gaseous GeCl3(NHMe), name: trichloro(methylamino)germane; G0W0@ωB97X-D3(BJ)//ωB97X-D3(BJ); ionisation energy of occupied level 1, counted from the highest, degenerate levels grouped: 10.2 eV; ionisation energy of occupied level 2, counted from the highest, degenerate levels grouped: 11.9 eV; ionisation energy of occupied level 3, counted from the highest, degenerate levels grouped: 12.1 eV; ionisation energy of occupied level 4, counted from the highest, degenerate levels grouped: 12.3 eV; ionisation energy of occupied level 5, counted from the highest, degenerate levels grouped: 12.6 eV; ionisation energy of occupied level 6, counted from the highest, degenerate levels grouped: 13.8 eV
one W adatom on a θ-TaN(0001) slab whose next N layer is wholly NH; RPBE (remark: the same calculation in r2SCAN+rVV10 missed its lab check on barriers; the adatom is metastable, as it's lower once it enters or rearranges the surface; it may sink or react before it hops; it has partly or wholly broken a bond of the surface; an idealized termination); hopping diffusion barrier E_hop along the lowest-barrier direction: 1.978 eV
clean monoclinic HfO2(001) surface, Hf atom (bonded to 3 N and 5 C, and to 2 O of the surface) of intact adsorbed HfCp(NMe2)3, coverage 0.95 per nm²; PBEsol ΔSCF on r2SCAN+rVV10 geometries (remark: not checked against measurements; the surface is metastable, as it has a lower form; partly dissociated, with a bond stretched by over 18%; a bond of the surface opens; less sure for a transition metal in a compound); shift in Hf 4f7/2 binding energy from that of Hf bound to 3 N and 5 C in tris(dimethylamido)cyclopentadienylhafnium vapour: 0.88 eV
Zn-for-Ni substitution in amorphous Ni50Zr50, mean over sites; r2SCAN meta-GGA (remark: a learned potential made the glass); Bader charge on the Zn atom: -1.14 e; Bader atomic volume of Zn: 19.5 Å3; Zn magnetic moment: 0 μ_B; d_min(Zn–X), X = any neighbouring atom: 2.54 Å
a-SiO2, 1.4 free OH per square nanometre, ligand transfer O* + Hacnac → O-H* + acnac* (acnac = 4-iminopent-2-en-2-olate), which hands acnac to a top Si atom (originally bonded to 4 O), 1.45 nm² cell; RPBE//r2SCAN+rVV10 (remark: not checked against measurements; a higher saddle may lie on the way; another Si also takes a fifth neighbour, which the equation doesn't show; one patch of a glass that a learned potential made; the barrier may be largely the molecule's release from another site; the site is in a strained three-membered ring; the surface is metastable, as it has a lower form); ΔE‡ relative to the adsorbed state: 1.87 eV; ETS − E_separated reactants: 0.98 eV; reverse activation energy: 0.71 eV
F on O's site in amorphous Ga-Zn oxide (Ga:Zn = 5:1), mean over 8 sites with 3 Ga around the replaced O; HSE06 hybrid DFT (remark: a learned potential made the glass; not checked against measurements); Fermi level, counted upwards from the conduction band minimum, at which the ion takes two electrons and parts into a neutral O vacancy and a distant ion (charge +1): -0.12 eV
zinc-blende SiGe (F-43m), P(Si)–F(i) pair, an ordered alloy, charge 0, Cs symmetry, local vibrational mode: the highest of 7, mostly of atoms other than the defect's F and P; RPBE at r2SCAN's lattice; vibrational wavenumber in the harmonic approximation using a cell with 64 sites and a single k point: 426 1/cm
an O vacancy with added 2 H near the interface of Al2O3 on GaN(0001), 2.7 Å into the amorphous Al2O3 from interface 1, the Ga face, (0001), of GaN against Al2O3; r2SCAN meta-GGA (remark: one site in one model; shallow levels aren't counted; the passivant doesn't stay bonded at the defect; includes a wider rearrangement of the stack); thermodynamically stable charge state for EF at the GaN valence band maximum: 4 e; stable charge state for the Fermi level at the GaN conduction band minimum: 0.00 e
4H-SiC (P63mc), B on C's site next to S on C's site, 4H polytype, charge 0, spin 1/2, on the hexagonal site of C and the quasi-cubic site of C, about C1 symmetry, nucleus: Si with 4 C at 1.88 to 1.89 Å, 2.72 Å from the atom with the most spin; r2SCAN on HSE06 geometries (remark: probably depends on the cell's size; rough, as it's sensitive to the k-mesh; the isotropic part lacks core polarization); ²⁹Si a_iso: -28.8 MHz; ²⁹Si anisotropic hyperfine parameter b (with A∥ = a + 2b): -1.61 MHz
elementary step (CH3)2NNH2* → N(CH3)2* + NH2* on the Ir(111) surface precovered by acetylacetonate (3.1 per nm²), 1.61 nm² cell, acac: acetylacetonate; rev-vdW-DF2 (remark: this method missed its lab check on clean surfaces' barriers; the layer has a lower arrangement that the search missed; the layer rearranges into a higher form than its reference, and a lower one may exist; the search may have missed a lower arrangement of the layer; it binds differently on the clean surface; the clean surface's cell may differ in width); ΔETS relative to the clean surface (gas-phase reference for both): 1.45 eV
zinc-blende GaAs (F-43m), B on Ga's site next to a vacancy of Ga, charge 0, spin 3/2, about Cs symmetry, nucleus: B with 4 As at 2.13 to 2.16 Å, part of the defect, 2.13 Å from the atom with the most spin; DD-PBE0 on HSE06 geometries (remark: the ground state is unsure); isotropic component of the boron-11 hyperfine interaction: -1.32 MHz; dipolar hyperfine coupling T of ¹¹B (A∥ = a_iso + 2T): 0.51 MHz; boron-11 quadrupole coupling constant (QCC): -0.19 MHz; spin-up minus spin-down electron count in the atom's Voronoi cell: 0.018 electrons
amorphous multicomponent oxide with In, Ga and Zn cations in a mole ratio of 2:1:2, O atom (bonded to 2 In, 1 Ga and 1 Zn at 1.91 to 2.28 Å), defect-free, quenched sample 7; HSE06 on r2SCAN geometries (remark: such values missed their lab check; a learned potential made the glass); C_Q(¹⁷O): 1.72 MHz
amorphous In-Ga-Zn oxide (In:Ga:Zn = 1:3:6), O atom (bonded to 1 In, 1 Ga and 2 Zn; 3.94 Å from the defect) at interstitial H (charge -1; as H on metal; nearest metals Zn at 1.7 Å, Zn at 1.7 Å, Zn at 3.1 Å, Zn at 3.1 Å and Zn at 3.3 Å); HSE06 on r2SCAN geometries (remark: such values missed their lab check; a learned potential made the glass; usually not the lowest form at this charge); C_Q(¹⁷O): 2.44 MHz
C_Si point defect near the Si4O5N2/Si(001) interface, 3.5 Å into the Si from interface 1; r2SCAN meta-GGA (remark: one site in one model; shallow levels aren't counted); equilibrium charge state for any Fermi level position in the Si gap: 0.00 e
zircon-type HfSiO4, B(Si)–N(O) pair, charge +3, spin 1/2, about C1 symmetry, nucleus: N with 1 O at 1.17 Å, part of the defect and with the most spin; HSE06 hybrid DFT; ¹⁴N A-tensor eigenvalue of smallest magnitude: -19.2 MHz; nitrogen-14 hyperfine interaction tensor eigenvalue with the middle absolute value: -23.7 MHz; principal ¹⁴N hyperfine coupling constant of largest magnitude: 106 MHz; part of the ¹⁴N hyperfine constant a_iso due to core-electron spin polarization: -43.3 MHz
m-ZrO2, Cl(O)–Ga(Zr) pair, charge -2, on the O site with 3 Zr at 2.05 to 2.16 Å, atom: Ga with 3 O at 1.89 to 2.24 Å, 1 Cl at 2.54 Å and 1 Zr at 2.87 Å, part of the defect; r2SCAN ΔSCF (remark: such values missed their lab check, which had only other elements); Ga 2p core-level binding energy shift relative to substitutional Ga on the Zr site in charge state -1: -1.14 eV; Ga 2p initial-state CLS vs. Ga_Zr (q = -1): -0.54 eV; final-state relaxation contribution to the Ga 2p BE shift (reference: Ga on the Zr sublattice at charge -1): -0.60 eV
wurtzite AlN (P63mc), Zr on Al's site next to interstitial N, charge 0; r2SCAN meta-GGA; avg. Bader charge (2 N sites, 3.8 Å from defect center): -2.38 e; QTAIM charge of a single Al atom 3.8 Å away from the defect centre: 2.40 e; QTAIM charge of a single N atom 3.9 Å away from the defect centre: -2.40 e; QTAIM charge of a single Al atom 5.8 Å away from the defect centre: 2.39 e
RhH(PF3)4 adsorbed on Rh(111) precovered with 5.7 NH per nm², 1.57 nm² cell; optB88-vdW//rev-vdW-DF2 (remark: the same calculation in rev-vdW-DF2 missed its lab check on clean surfaces; an adsorbed state may be short-lived); Ead (negative = bound): -1.14 eV
monoclinic Ga2O3, Ca(Ga) center, charge +1, spin 1, on the Ga site with 6 O at a mean 2.00 Å, about C1 symmetry; DD-PBE0 on HSE06 geometries; spin population summed over all Ca atoms: 0.00 electrons; spin population summed over all Ga atoms: -0.04 electrons; spin population summed over all O atoms: 2.04 electrons
hexagonal GaN, Ca(Ga)–V(N) pair, in its lowest form at each charge; DD-r2SCAN (remark: not checked against measurements); relaxation volume in charge state 0: 6.7 Å3; formation energy sensitivity to equibiaxial tensile strain in the (001) plane for the defect with charge 0, ∂E_form/∂ε: -173 meV/%; strain sensitivity of the defect formation energy under [100] uniaxial tensile stress, signed minimum over orientations (q = 0): -76 meV/%; maximum ∂E_form/∂ε over orientations, uniaxial tension along [100] with lateral relaxation, charge state 0: -24 meV/%
interstitially incorporated In in amorphous W64B20N16, relaxed from the largest voids, mean over sites; r2SCAN meta-GGA (remark: not checked against measurements; a learned potential made the glass); dissolution energy relative to bulk In: 2.26 eV
Ge vacancy with added H near the interface of pseudomorphic Si0.5Ge0.5 on Si(001), 3.5 Å into the Si0.5Ge0.5 from interface 1; HSE06 hybrid DFT (remark: one site in one model; shallow levels aren't counted); thermodynamically stable charge state for EF at the Si0.5Ge0.5 valence band maximum: 0.00 e; stable charge state for the Fermi level at the Si0.5Ge0.5 conduction band minimum: -2 e
a-In-Ga-O (cation ratio In:Ga = 1:5), O atom (neighbours Ga at 1.84 Å (which has 4 O), Ga at 1.84 Å (4 O), Ga at 1.96 Å (5 O); 2.37 Å from the defect) at an O vacancy (charge +2; the missing O was bonded to 3 Ga; nearest metals Ga at 2.1 Å, Ga at 2.3 Å, Ga at 2.7 Å, Ga at 2.7 Å and Ga at 3.8 Å), 1 eV broadening, energy scale calibrated to ZnO's measured peak; LAK with a full core hole on r2SCAN geometries (remark: such values missed their lab check; a learned potential made the glass); E_onset (O K-edge, σ = 0.25 Mb): 532.49 eV; centre of gravity of the oxygen K-edge X-ray absorption spectrum over 528–548 eV: 539.16 eV; O K-edge XAS peak position (1st of 2 peaks): 535.3 eV; energy of the 2nd of 2 maxima in the oxygen K-edge X-ray absorption spectrum: 541.4 eV
bixbyite Y2O3, Ge(Y)–Ge(Y) pair, charge +1, spin 1/2, on the Y site with 6 O at a mean 2.28 Å and the Y site with 6 O at a mean 2.28 Å, about C1 symmetry, nucleus: O with 3 Y at 2.17 to 2.23 Å, 2.6 Å from the atom with the most spin; r2SCAN on HSE06 geometries (remark: this charge is never the stable one; in a test radical the isotropic part was over 25% off the all-electron value); Fermi contact hyperfine coupling a_iso of ¹⁷O: -47.2 MHz; ¹⁷O dipolar hyperfine coupling T (A∥ = a_iso + 2T): -10.9 MHz
HfH(NH2)Cp adsorbed on Hf/N-terminated HfN(100); rev-vdW-DF2; Hf–H bond length in the adsorbate: 1.95 Å; Hf–N bond length in the adsorbate: 2.20 Å
α-Al2O3 (R-3c), Zn(Al)–Zr(Al) pair, in its lowest form at each charge; HSE06 hybrid DFT (remark: not checked against measurements); relaxation volume for q = +1, EF at the VBM: 16.2 Å3; relaxation volume in charge state +1 with the Fermi level at the conduction band minimum: 24.4 Å3
perovskite BaTiO3 with 1 Mg for Ti and 2 La for Ba in 8 formula units, lowest arrangement found, stress-free, space group Cm, pseudocubic axes a ≤ b ≤ c; r2SCAN+rVV10 (remark: not checked against measurements; functionals disagree on whether it's polar; the cell is polar, so this may be a frozen ferroelectric's response; includes local shifts around the defects); point-charge polarization with formal ionic charges: 18.5 μC cm⁻²
reaction Ru(CH2CHCHCH2)(PhEt)* → Ru(CH2CHCCH2)(PhEt)* + H* on Ru(10-15) precovered with 5.9 O per nm², 1.69 nm² cell, PhEt: ethylbenzene; RPBE//rev-vdW-DF2 (remark: the layer rearranges into a higher form than its reference, and a lower one may exist; the search may have missed a lower arrangement of the layer; it binds differently on the clean surface); ΔETS relative to the clean surface (gas-phase reference for both): 2.11 eV
HfZrO4 (Pc), Al(Hf)–Ti(Hf) pair, polar orthorhombic phase, Hf and Zr in alternate (001) planes, charge -2, spin 1/2, about C1 symmetry, nucleus: Al with 6 O at 1.89 to 2.10 Å, part of the defect, 3.61 Å from the atom with the most spin; HSE06 hybrid DFT (remark: the isotropic part lacks core polarization); isotropic ²⁷Al HFCC: 0.39 MHz; b(²⁷Al) = (A∥ − A_iso)/2: 0.45 MHz
the reaction H2O* + Cl* → HCl* + OH* on Al/Cu-terminated η2-CuAl(001) (axes b < c < a); harmonic transition-state theory on RPBE//rev-vdW-DF2; log10 of the reverse reaction rate per site in s⁻¹ at unit coverages and 300 °C: 13.1
parallel bilayer GaS with AbbA BccB stacking, under a vertical pressure of 8 GPa, sites lettered from the bottom, anions in capitals; rev-vdW-DF2 (remark: not checked against measurements); interlayer distance between facing atomic planes: 2.499 Å; change in electrostatic potential from the bottom vacuum to the top vacuum: -44.2 mV; ω_shear (rigid layers): 37.4 1/cm; layer-breathing phonon frequency with the layers treated as rigid: 66.8 1/cm; difference in mean electrostatic potential at the atomic sites (upper layer minus lower): -42.9 mV
reaction NiCp2* → Ni(cyclo[CCHCHCHCH])(Cp)* + H* on Ni/Si-terminated NiSi(111) precovered with 5.2 CH3 per nm², 1.54 nm² cell; rev-vdW-DF2 (remark: the barrier may be too high, as the path starts above the reactants' lowest state; the layer rearranges into a higher form than its reference, and a lower one may exist); C-H bond length in the transition state (breaking bond): 1.50 Å; ν_imag of the transition state (magnitude, slab frozen): 865 1/cm; net QTAIM charge on the adsorbate in the transition state: -1.28 e; ΔZPE‡ (forward): -0.19 eV